YbCuO2 (R-3m)
functional: r²SCAN+U
energy above competing phases: 8 meV/atom

PdSn2O6 (P42/mnm)
functional: r²SCAN
energy above competing phases: 24 meV/atom

ordered Ga0.5Al0.5BO3 (P2/c)
functional: r²SCAN
energy above competing phases: 4 meV/atom

CsPdTe (Pnma)
functional: r²SCAN
energy above competing phases: -6 meV/atom
states at Fermi level: 0.26 per eV per atom

LaZnGa2AlP4O (P3m1)
functional: GGA-PBEsol
energy above competing phases: 44 meV/atom

Nb3V3O8 (P21/m)
functional: r²SCAN+U
energy above competing phases: 60 meV/atom

Na2ZnPbSn4 (Cc)
functional: r²SCAN
remark: with spin-orbit coupling
energy above competing phases: 31 meV/atom

SrHg3Ti4O12 (Im-3)
functional: r²SCAN
remark: with spin-orbit coupling
energy above competing phases: 47 meV/atom

Tl2HgS2 (P-1)
functional: r²SCAN+rVV10
energy above competing phases: 32 meV/atom

Ta2V4O9 (P-3c1)
functional: r²SCAN+U
energy above competing phases: -9 meV/atom

NaGaBiSb3 (Pnma)
functional: r²SCAN+rVV10
energy above competing phases: 29 meV/atom

ordered Cs2.5Rb0.5InBiAs (C2)
functional: r²SCAN+rVV10
remark: with spin-orbit coupling
energy above competing phases: 31 meV/atom

ScPt2In (Fm-3m)
functional: r²SCAN
energy above competing phases: 11 meV/atom
states at Fermi level: 0.43 per eV per atom

SrSbO3 (R-3)
functional: r²SCAN
remark: with spin-orbit coupling
energy above competing phases: 141 meV/atom

CdInGeAsSeCl2 (P-3m1)
functional: r²SCAN
energy above competing phases: 34 meV/atom

TlBi3Te2I6 (C2)
functional: r²SCAN+rVV10
energy above competing phases: 38 meV/atom

Be2PH (Cmcm)
functional: r²SCAN+rVV10
energy above competing phases: 37 meV/atom

Rb3As9P2 (Pbcn)
functional: r²SCAN+rVV10
energy above competing phases: 12 meV/atom

ordered Mg0.875Zn0.125O (P4/mmm)
functional: r²SCAN
energy above competing phases: 12 meV/atom

Pb4Zr3TiO12 (P21)
functional: HSE
remark: with spin-orbit coupling
energy above competing phases: 58 meV/atom

V4BP3 (P63/mmc)
functional: r²SCAN
energy above competing phases: 98 meV/atom
states at Fermi level: 0.53 per eV per atom

K5Cu3O4 (P21)
functional: r²SCAN+U
energy above competing phases: 31 meV/atom

Sr4La4Al6WSiO24 (Cmmm)
functional: r²SCAN
energy above competing phases: 52 meV/atom
cohesive energy: 6.48 eV/atom

ScMgRuH6 (F-43m)
functional: r²SCAN
energy above competing phases: 47 meV/atom
states at Fermi level: 0.32 per eV per atom

Pb3MgSe2S2 (I4/mmm)
functional: r²SCAN+rVV10
remark: with spin-orbit coupling
energy above competing phases: 111 meV/atom

Zr5Al2AsN (C2/c)
functional: r²SCAN
energy above competing phases: 27 meV/atom
states at Fermi level: 0.48 per eV per atom

La3Ni2O7 (P21/m)
functional: r²SCAN+U
energy above competing phases: 3 meV/atom

BiScS3 (P21/m)
functional: r²SCAN+rVV10
remark: with spin-orbit coupling
energy above competing phases: 53 meV/atom

LiCdGa3As4 (P-43m)
functional: r²SCAN+rVV10
energy above competing phases: 73 meV/atom

Mg2Ni4SnSb (P4/mmm)
functional: r²SCAN
energy above competing phases: 71 meV/atom
states at Fermi level: 0.44 per eV per atom

Bi2Se3 (Fddd)
functional: r²SCAN+rVV10
remark: with spin-orbit coupling
energy above competing phases: 32 meV/atom

WO3 (I-42d)
functional: r²SCAN+U
energy above competing phases: 25 meV/atom